DFT results

We ran ωB97M-V//r2SCAN+rVV10 on the reaction O-H* + HfCp(OMe)3 → O-Hf(C5H5)(OMe)2* + MeOH (HfCp(OMe)3 = (cyclopentadienyl)trimethoxohafnium) at a full inhibitor layer of (dimethylamino)trimethylsilane (bound by SiMe3(NMe2) + H* → SiC3H9* + C2H7N; 2.5 per nm²) on amorphous HfO<sub>2</sub> surface with an OH density of 6.7 nm⁻² (1.19 nm² surface unit cell) (remark: not checked against measurements; one patch of a glass that a learned potential made) and found that its transition-state energy relative to the separated reactants is -0.03 eV, its activation barrier from the adsorbed state is 0.99 eV, its inhibitor-induced shift in transition-state energy (inhibited minus uninhibited surface, each at its best site) is 2.02 eV, its reaction energy from the separated reactants to the adsorbed products is -0.39 eV and its ΔE<sub>rxn</sub> (separated reactants → separated products) is -0.22 eV. When the reaction O-[C3H9Si]* + NiCp2 → O-Ni(C5H5)* + [C3H9Si]C5H5 (NiCp2 = bis(cyclopentadienyl)nickel) at a full inhibitor layer of (dimethylamino)trimethylsilane (bound by SiMe3(NMe2) + H* → SiC3H9* + C2H7N; 2.8 per nm²), less one molecule per cell, on amorphous SiO2 with 4.1 OH per nm² (1.45 nm² cell) is calculated with r2SCAN+rVV10 (remark: not checked against measurements; a higher saddle may lie on the way; an unconfirmed saddle; one patch of a glass that a learned potential made; the slab has a lower form), the transition-state energy relative to the separated reactants is 2.71 eV and the activation barrier from the adsorbed state is 3.40 eV. When the reaction LaCp3 → C15H14La* + H* (by C-H scission, on the surface's metal atoms; LaCp3 = tris(cyclopentadienyl)lanthanum) at a full inhibitor layer of aniline (bound by aniline → C6H6N* + ½ H2; 4.5 per nm²) on bare TiN(100) (1.78 nm² cell) is calculated with rev-vdW-DF2//r2SCAN+rVV10 (remark: not checked against measurements; other bonds change too), the transition-state energy relative to the separated reactants is 2.42 eV, the inhibitor-induced shift in transition-state energy (inhibited minus uninhibited surface, each at its best site) is 2.22 eV and the reaction energy from the separated reactants to the adsorbed products is 2.37 eV. We ran rev-vdW-DF2//r2SCAN+rVV10 on the reaction [C4H9S]* + TaCl5 → Cl* + [C4H9S]TaCl4 at a full inhibitor layer of butanethiol (bound by BuSH → C4H9S* + ½ H2; 6.1 per nm²), less one molecule per cell, on clean (110) facet of W (1.48 nm² surface unit cell) (remark: not checked against measurements; other bonds change too; the reference layer relaxed to a lower form; the top may be a constrained point on the way into the layer) and found that its transition-state energy relative to the separated reactants is 0.34 eV. We ran optB88-vdW//r2SCAN+rVV10 on the reaction [C4H9S]* + Si(OH)(OtBu)3 → OH* + [C4H9S]Si(OtBu)3 (Si(OH)(OtBu)3 = tris(tert-butoxy)(hydroxy)silane) at a full inhibitor layer of butanethiol (bound by BuSH → C4H9S* + ½ H2; 6.1 per nm²), less one molecule per cell, on clean (111) facet of Cu (1.48 nm² surface unit cell) (remark: not checked against measurements; a surface atom is drawn up, over an unknown barrier; an inhibitor lifts off the surface, over an unknown barrier; from a constrained structure, not a true saddle) and found that its transition-state energy relative to the separated reactants is 2.61 eV and its activation barrier from the adsorbed state is 3.51 eV. When the reaction Ru(tmm)(CO)3 → Ru(tmm)(CO)2* + CO* (Ru(tmm)(CO)3 = tricarbonyl(trimethylenemethane)ruthenium) at a full inhibitor layer of (tert-butyl)(dimethylamino)dimethylsilane (bound by SiMe2(tBu)(NMe2) → SiC8H20N* + ½ H2; 1.9 per nm²), less one molecule per cell, on clean (0001) facet of Ru (1.57 nm² surface unit cell) is calculated with r2SCAN+rVV10 (remark: not checked against measurements; an unconfirmed saddle), the transition-state energy relative to the separated reactants is -3.72 eV and the inhibitor-induced shift in transition-state energy (inhibited minus uninhibited surface, each at its best site) is 0.21 eV. We ran HSE06-D3(BJ)//r2SCAN+rVV10 on the reaction Si(NCO)4 → SiC4N4O4* (in which the surface's Si-N bond parts) on a-Si<sub>3</sub>N<sub>4</sub> with 4.3 NH<sub>2</sub>/nm² and 4.3 NH/nm² (1.16 nm² surface unit cell) (remark: r2SCAN+rVV10 missed its lab check on barriers; its edge-sharing tetrahedra may be unusually reactive; one patch of a glass that a learned potential made; the reference surface relaxed to a lower form; the slab has a lower form; the surface rearranged as it relaxed) and found that its transition-state energy relative to the separated reactants is -0.34 eV.